Computed values

Crystal; Symmetry; System; Theory; Remark; Isotropic hyperfine coupling constant of ¹⁷⁷Hf [MHz]; ¹⁷⁷Hf anisotropic hyperfine parameter b (A∥ = a + 2b) [MHz]
monoclinic HfO2; P21/c; vacancy of Hf, charge +1, spin 1/2, about C1 symmetry, nucleus: Hf with 7 O at 2.03 to 2.19 Å, 2.18 Å from the atom with the most spin; HSE06; "a lower, rearranged state exists; the state is in doubt; the isotropic part lacks core polarization"; -22.6; -0.70